Computed values

NaY8Mn7O24 (space group No. 2) by r2SCAN+U → heat of formation -3.01 eV atom⁻¹
BaTe (space group No. 194) by r2SCAN+rVV10 → calculated band gap 1.99 eV
Hf12CdPbGe4C6 (space group P-6) by r²SCAN → density ρ 11.87 g cm⁻³, formation energy with respect to competing phases 59 meV per atom, cohesive energy 6.71 eV atom⁻¹, D(E_F) 0.37 per eV per atom
brannerite-type ZnV2O6 (111) surface (space group No. 12) by r²SCAN → surface energy 0.66 J m-2
CsY6Si8 (space group Immm) by r²SCAN → density ρ 4.04 g cm⁻³, formation energy with respect to competing phases 86 meV per atom, cohesive energy 4.85 eV atom⁻¹, D(E_F) 0.49 per eV per atom
Ta2NiOs2Rh (013) surface (space group No. 51), no spin by GGA-PBEsol → surface energy 2.86 J m-2
In2Ga3O6(AsO4) (space group P-3) by r2SCAN+rVV10 → rigidity modulus 56 GPa, Young modulus 145 GPa
Yb3Ga2As2S2 (space group No. 166) by r²SCAN → rigidity modulus 47 GPa, Young modulus 114 GPa
CsSc6Ta6Ge3C6Cl6 (space group No. 189) by r²SCAN → density ρ 6.55 g cm⁻³, formation energy with respect to competing phases 59 meV per atom, cohesive energy 6.19 eV atom⁻¹, D(E_F) 0.56 per eV per atom
LiPd2Al (112) surface (space group No. 139) by r2SCAN+rVV10 → surface energy 1.51 J m-2
GeAs2O7 (space group P-1) by r²SCAN → atomic volume 13.0 Å^3/atom
Nb10O23 (001) surface (space group No. 2), slab: large by BEEF-vdW, on RPBE's structures → adsorption energy ΔE_H calculated with the BEEF-vdW functional 0.91 eV